Crystal; Symmetry; Functional; Mean atomic volume [Å3/atom]
ordered Hf0.5Zr0.5Al2; F-43m, #216; PET-OMAD-S (machine-learned potential); 17.1